DFT results

crystal & system & functional & remark & result \\
\hline
amorphous phase of In-Ga-Zn-O with 4:2:3 cation stoichiometry & O atom (bonded to 3 In and 1 Zn; 3.27 Å from the defect) at interstitial H (charge +1; as a hydroxyl; nearest metals Zn at 2.4 Å, In at 2.5 Å, Zn at 2.5 Å, In at 2.6 Å and In at 2.6 Å) & HSE06 on r2SCAN geometries & such values missed their lab check; a learned potential made the glass & ¹⁷O NMR quadrupolar coupling parameter C_Q 2.89 MHz \\
amorphous phase of In-Ga-Zn-O with 2:1:2 cation stoichiometry & O atom (bonded to 1 In, 1 Ga and 1 Zn; 3.48 Å from the defect) at interstitial H (charge -1; as H on metal; nearest metals Zn at 1.6 Å, Ga at 1.8 Å, In at 3.0 Å, Zn at 3.5 Å and In at 3.5 Å) & r2SCAN & such values missed their lab check; a learned potential made the glass; usually not the lowest form at this charge; includes a lasting rearrangement of the glass & ¹⁷O NMR quadrupolar coupling parameter C_Q 2.80 MHz; quadrupolar asymmetry 0.49 \\
amorphous InGaZnO$_{4}$ cooled from the melt at 3 K/ps & O atom (bonded to 2 In and 1 Ga; 3.97 Å from the defect) at interstitial H (charge +1; as a hydroxyl; nearest metals Zn at 2.4 Å, Zn at 2.5 Å, In at 2.7 Å, Ga at 2.7 Å and Zn at 2.8 Å) & HSE06 on r2SCAN geometries & such values missed their lab check; a learned potential made the glass; includes a lasting rearrangement of the glass & ¹⁷O NMR quadrupolar coupling parameter C_Q 5.49 MHz \\
amorphous In-Ga-Zn oxide (In:Ga:Zn = 2:2:1) & O atom (bonded to 2 In and 2 Ga; 3.33 Å from the defect) at interstitial H (charge -1; as a hydroxyl; nearest metals Ga at 2.4 Å, Zn at 2.6 Å, Zn at 2.6 Å, In at 2.8 Å and Ga at 2.9 Å) & r2SCAN & such values missed their lab check; a learned potential made the glass; it may ionize in a larger cell; metals trap two of the electrons, and in HSE06 such forms are almost never as stable as charge +1 & ¹⁷O NMR quadrupolar coupling parameter C_Q -2.26 MHz; quadrupolar asymmetry 0.87 \\
amorphous InZnO_x (In/Zn = 1/2) & O atom (bonded to 2 In and 2 Zn; 3.13 Å from the defect) at interstitial H (charge -1; as H on metal; nearest metals Zn at 1.6 Å, In at 1.9 Å, Zn at 2.7 Å, Zn at 2.8 Å and Zn at 2.8 Å) & r2SCAN & such values missed their lab check; a learned potential made the glass; the structure isn't a minimum in HSE06; usually not the lowest form at this charge & ¹⁷O NMR quadrupolar coupling parameter C_Q -3.07 MHz; quadrupolar asymmetry 0.64 \\
amorphous InGaO_x (In/Ga = 1/1) & O atom (bonded to 2 In and 1 Ga; 3.74 Å from the defect) at interstitial H (charge -1; as a hydroxyl; nearest metals Ga at 2.5 Å, In at 2.7 Å, Ga at 2.8 Å, In at 3.1 Å and Ga at 3.3 Å) & r2SCAN & such values missed their lab check; a learned potential made the glass; it may ionize in a larger cell; metals trap two of the electrons, and in HSE06 such forms are almost never as stable as charge +1; includes a lasting rearrangement of the glass & ¹⁷O NMR quadrupolar coupling parameter C_Q 5.35 MHz; quadrupolar asymmetry 0.20 \\
amorphous In-Ga-Zn oxide (In:Ga:Zn = 1:1:2) & O atom (bonded to 2 In and 1 Zn; 3.49 Å from the defect) at an O vacancy holding one H (charge -1; as H on metal; the missing O was bonded to 1 In, 1 Ga and 2 Zn; nearest metals In at 1.7 Å, In at 2.1 Å, Zn at 2.2 Å, Ga at 2.7 Å and Zn at 3.2 Å) & HSE06 on r2SCAN geometries & such values missed their lab check; a learned potential made the glass; metals trap two of the electrons, and in HSE06 such forms are almost never as stable as charge +1; includes a lasting rearrangement of the glass & ¹⁷O NMR quadrupolar coupling parameter C_Q 2.86 MHz \\
amorphous In-Ga-Zn oxide (In:Ga:Zn = 4:1:1) & O atom (bonded to 3 In at 2.07 to 2.13 Å), defect-free, quenched sample 2 & LAK on r2SCAN geometries & such values missed their lab check; a learned potential made the glass & ¹⁷O NMR quadrupolar coupling parameter C_Q 3.64 MHz \\
amorphous In-Ga-Zn oxide (In:Ga:Zn = 3:1:2) & O atom (bonded to 3 In and 1 Zn at 2.07 to 2.25 Å), defect-free, quenched sample 5 & LAK on r2SCAN geometries & such values missed their lab check; a learned potential made the glass & ¹⁷O NMR quadrupolar coupling parameter C_Q -1.65 MHz \\
amorphous InZnO_x (In/Zn = 1/5) & O atom (bonded to 1 In and 3 Zn at 1.95 to 2.22 Å), defect-free, melt-quenched sample 2 & r2SCAN & such values missed their lab check; a learned potential made the glass & ¹⁷O NMR quadrupolar coupling parameter C_Q 2.15 MHz; quadrupolar asymmetry 0.38 \\
amorphous InGaO_x (In/Ga = 1/5) & O atom (bonded to 1 In and 2 Ga; to 2 In and 2 Ga without the defect; 2.44 Å from the defect) at an O vacancy holding two H (charge +2; as one H on metal and a hydroxyl; the missing O was bonded to 1 In and 3 Ga; nearest metals Ga at 1.9 Å, Ga at 2.2 Å, Ga at 2.3 Å, In at 2.5 Å and Ga at 3.6 Å) & r2SCAN & such values missed their lab check; a learned potential made the glass & ¹⁷O NMR quadrupolar coupling parameter C_Q 3.32 MHz; quadrupolar asymmetry 0.54 \\
amorphous Ga2O3 & O atom (bonded to 3 Ga at 1.82 to 1.87 Å), defect-free, quenched sample 2 & r2SCAN with semicore states & such values missed their lab check; a learned potential made the glass & ¹⁷O NMR quadrupolar coupling parameter C_Q 5.23 MHz \\
amorphous Ga-Zn oxide (Ga:Zn = 2:1) & O atom (bonded to 3 Ga at 1.88 to 1.95 Å), defect-free, quenched sample 1 & HSE06 on r2SCAN geometries & such values missed their lab check; a learned potential made the glass & ¹⁷O NMR quadrupolar coupling parameter C_Q 6.89 MHz \\
amorphous phase of In-Ga-Zn-O with 1:3:2 cation stoichiometry & O atom (bonded to 2 Ga and 1 Zn; 2.91 Å from the defect) at interstitial H (charge -1; as H on metal; nearest metals Zn at 1.7 Å, Zn at 1.7 Å, Zn at 2.4 Å, Zn at 3.1 Å and In at 3.1 Å) & LAK on r2SCAN geometries & such values missed their lab check; a learned potential made the glass; usually not the lowest form at this charge & ¹⁷O NMR quadrupolar coupling parameter C_Q 4.96 MHz \\
amorphous phase of In-Ga-Zn-O with 2:1:1 cation stoichiometry & O atom (bonded to 4 In; 3.69 Å from the defect) at interstitial H (charge -1; as a hydroxyl; nearest metals In at 2.8 Å, In at 2.8 Å, In at 2.9 Å, In at 3.0 Å and In at 3.1 Å) & r2SCAN & such values missed their lab check; a learned potential made the glass; it may ionize in a larger cell; metals trap two of the electrons, and in HSE06 such forms are almost never as stable as charge +1; includes a lasting rearrangement of the glass & ¹⁷O NMR quadrupolar coupling parameter C_Q -1.69 MHz; quadrupolar asymmetry 0.75 \\
amorphous InGaO_x (In/Ga = 3/1) & O atom (bonded to 2 In and 1 Ga; 3.25 Å from the defect) at an O vacancy (charge 0; the missing O was bonded to 3 In; nearest metals In at 1.8 Å, In at 2.2 Å, In at 2.3 Å, In at 2.8 Å and Ga at 3.8 Å) & r2SCAN & such values missed their lab check; a learned potential made the glass & ¹⁷O NMR quadrupolar coupling parameter C_Q 5.67 MHz; quadrupolar asymmetry 0.23 \\
amorphous phase of In-Ga-Zn-O with 5:1:6 cation stoichiometry & O atom (bonded to 3 In and 1 Zn at 2.00 to 2.24 Å), defect-free, melt-quenched sample 1 & r2SCAN with semicore states & such values missed their lab check; a learned potential made the glass & ¹⁷O NMR quadrupolar coupling parameter C_Q -2.08 MHz \\
amorphous phase of In-Ga-Zn-O with 1:3:6 cation stoichiometry & O atom (bonded to 1 In and 2 Zn at 1.89 to 2.10 Å), defect-free, melt-quenched sample 3 & HSE06 on r2SCAN geometries & such values missed their lab check; a learned potential made the glass & ¹⁷O NMR quadrupolar coupling parameter C_Q 2.58 MHz \\
amorphous In-Ga-Zn oxide (In:Ga:Zn = 2:1:3) & O atom (bonded to 2 In and 1 Zn; to 2 In and 2 Zn without the defect; 3.15 Å from the defect) at an O vacancy holding one H (charge +1; as H on metal; the missing O was bonded to 1 In, 1 Ga and 2 Zn; nearest metals Ga at 1.8 Å, Zn at 2.0 Å, Zn at 2.4 Å, In at 2.6 Å and Zn at 3.5 Å) & HSE06 on r2SCAN geometries & such values missed their lab check; a learned potential made the glass & ¹⁷O NMR quadrupolar coupling parameter C_Q 4.04 MHz \\
amorphous phase of In-Ga-Zn-O with 1:1:4 cation stoichiometry & O atom (bonded to 1 In and 3 Zn; 2.99 Å from the defect) at an O vacancy (charge 0; the missing O was bonded to 1 Ga and 3 Zn; nearest metals Zn at 1.5 Å, Ga at 1.6 Å, Zn at 2.2 Å, Zn at 2.6 Å and Zn at 2.8 Å) & HSE06 on r2SCAN geometries & such values missed their lab check; a learned potential made the glass; includes a lasting rearrangement of the glass; the sign means little, as η is near 1 & ¹⁷O NMR quadrupolar coupling parameter C_Q -2.31 MHz \\
amorphous phase of In-Ga-Zn-O with 3:1:1 cation stoichiometry & O atom (bonded to 2 In and 1 Ga at 1.84 to 2.14 Å), defect-free, melt-quenched sample 1 & r2SCAN & such values missed their lab check; a learned potential made the glass & ¹⁷O NMR quadrupolar coupling parameter C_Q 4.81 MHz; quadrupolar asymmetry 0.42 \\
amorphous In-Zn oxide (In:Zn = 5:1) & O atom (bonded to 4 In at 2.15 to 2.31 Å) (the higher in coupling of 2 such), defect-free, quenched sample 1 & LAK on r2SCAN geometries & such values missed their lab check; a learned potential made the glass & ¹⁷O NMR quadrupolar coupling parameter C_Q 2.63 MHz \\
amorphous phase of In-Ga-Zn-O with 5:1:3 cation stoichiometry & O atom (bonded to 1 In, 1 Ga and 2 Zn; 3.08 Å from the defect) at an O vacancy holding one H (charge -1; as H on metal; the missing O was bonded to 1 Ga and 2 Zn; nearest metals Zn at 2.0 Å, Zn at 2.0 Å, Ga at 2.1 Å, In at 2.6 Å and Ga at 3.3 Å) & r2SCAN & such values missed their lab check; a learned potential made the glass; metals trap two of the electrons, and in HSE06 such forms are almost never as stable as charge +1 & ¹⁷O NMR quadrupolar coupling parameter C_Q -4.53 MHz; quadrupolar asymmetry 0.61 \\
amorphous InZnO_x (In/Zn = 1/3) & O atom (bonded to 1 In and 3 Zn at 1.98 to 2.13 Å), defect-free, melt-quenched sample 2 & LAK on r2SCAN geometries & such values missed their lab check; a learned potential made the glass & ¹⁷O NMR quadrupolar coupling parameter C_Q -1.34 MHz \\